- ScNi5 on ZnO(000-1): r²SCAN interfacial energy -1.28 J m⁻²
- TiGe2 deposited on In2AsP(110): r²SCAN interfacial energy 0.98 J m⁻²